Lu2Fe2P2N (space group C2/m), (001) surface | DFT (r2SCAN) | specific surface energy: 1.03 J/m2
La7CrTi8Sb8O48(11-20) (space group P312) | DFT (r2SCAN) (remark: perhaps lowered by a distortion) | specific surface energy: 1.89 J/m2
CsI4(1 0 -1) (space group P21/c) | r²SCAN+rVV10 | specific surface energy: 0.20 J/m2
In2BiP(1 0 2) (space group I-42d) | DFT (r2SCAN) | specific surface energy: 0.46 J/m2
La2TlN (space group Cmcm), (111) surface | DFT (r2SCAN) | specific surface energy: 0.82 J/m2
LuAgSb2 (space group P4/nmm), (001) surface | DFT (r2SCAN) | specific surface energy: 0.62 J/m2
Ba3ZnNb2O9(10-10) (space group P-3m1) | DFT (r2SCAN) | specific surface energy: 1.06 J/m2
WOs3(10-13) (space group P63/mmc) | r²SCAN+rVV10 | specific surface energy: 3.84 J/m2